1. amorphous Ga-Zn oxide (Ga:Zn = 2:1), Ga atom (with a share of the trapped electrons; neighbours O at 1.87, 1.91 and 2.01 Å; nearest metal Ga at 2.43 Å; 1.79 Å from the defect) at an O vacancy (charge 0; the missing O was bonded to 2 Ga and 2 Zn; nearest metals Ga at 1.6 Å, Ga at 1.8 Å, Zn at 2.5 Å, Zn at 2.6 Å and Zn at 2.8 Å): DFT (r2SCAN) (remark: a learned potential made the glass) gain ΔN_s in sphere-integrated s-state occupation, referenced to the same atom in the defect-free system 0.16
2. Ni(111) (clean surface), ordered monolayer of the phosphonic acid C11H23O3P (R-PO(OH)2 → RPO3H* + ½ H2, R = undec-10-enyl): BEEF-vdW on rev-vdW-DF2 geometries (remark: this kind of calculation missed its lab check) energetically most favorable coverage on a per-molecule basis (out of 3.21, 3.85 and 4.81) 4.81 molecules/nm²
3. cuprite dicopper oxide, Zn_Cu–V_O center, ground-state configuration in each charge state: DD-r²SCAN (remark: the supercell may bias an open shell's anisotropy; not checked against measurements) lower bound over defect orientations of the formation energy change per unit tensile biaxial strain in the (001) plane, defect charge 0 29 meV/%, maximum dE_f/dε over defect orientations for biaxial tensile strain in the (001) plane, charge state 0 31 meV/%, lowest slope of formation energy vs. tensile strain among defect orientations, uniaxial stress along [110], charge 0 4 meV/%, highest slope of formation energy vs. tensile strain among defect orientations, uniaxial stress along [110], charge 0 13 meV/%
4. vanadium metal (V) (space group Im-3m), Fᵢ migration: RPBE + harmonic transition-state theory on rescaled r²SCAN geometries and vibrations (remark: not checked against measurements; run without spin, though r2SCAN would give the crystal moments) log10 of the diffusion coefficient in m²/s at 100 °C -14.4, log10 of the diffusion coefficient in m²/s at 400 °C -11.1, log10 of the diffusion coefficient in m²/s at 800 °C -9.7, Arrhenius activation energy E_a of diffusion at 400 °C 0.54 eV, log10 of the diffusion pre-exponential factor D_0 (m²/s) at 400 °C -7.1
5. N diffusion toward the bulk at the tetragonal WSi₂(112) surface with Si termination, adsorbed nitrogen at 4.8 atoms per nm² (4 per cell), only the most loosely bound atom leaving the adlayer, from its most favorable surface site to its most favorable site at most 2.15 Å below the surface: RPBE on rescaled rev-vdW-DF2 geometries (remark: not checked against measurements; the saddle leads to a state with a displaced host atom) E_a (overall, without ZPE) 1.91 eV
6. 2H-MoSe2 (P63/mmc) with V on 4.17% of the Mo sites (6.7×10²⁰ cm⁻³), bulk layered crystal, periodic array of neutral dopants, at the undoped r2SCAN+rVV10 lattice, no spin-orbit coupling: r²SCAN on r²SCAN+rVV10 geometries (remark: the same calculation in HSE06 missed its lab check) c-axis optical mass m*_opt (undoped host, rigid bands, same hole concentration) 1.31 m₀, optical effective mass perpendicular to the c axis of the undoped host in the rigid-band approximation at the same hole concentration 0.895 m₀
7. gallium(III) nitride (GaN), Sc_Ga–V_Ga center, charge -1, spin 1, about Cs symmetry, nucleus: Ga with 4 N at 1.92 to 1.95 Å, 1.92 Å from the atom with the most spin, mean of 2 alike: PBEsol on HSE06 geometries (remark: the isotropic part lacks core polarization) ⁶⁹Ga isotropic hyperfine coupling -41.8 MHz, Ga-69 dipolar hyperfine constant A_dip (A∥ = A_iso + 2A_dip) 0.69 MHz
8. B monomer on monolayer WSe₂: DFT (PBEsol) (remark: not checked against measurements; the adatom is metastable, as it's lower once it enters or rearranges the surface) energy of adsorption from the free atom (negative for stable adsorption) -2.604 eV